Simulation summary

Task: estimate the DFT (r2SCAN) result for orthorhombic KCaF$_3$ [Pnma].
Answer: calculated least direct gap 7.68 eV
Experimentally, it has a band gap of 10.86 eV.

Q: What does r2SCAN+rVV10 give for HgO [P4$_1$22]?
A: The formation energy is -0.4 eV per atom.
When HgO (red, orthorhombic, Pnma) is measured, the formation enthalpy is -90.71 kJ/mol (298.15 K).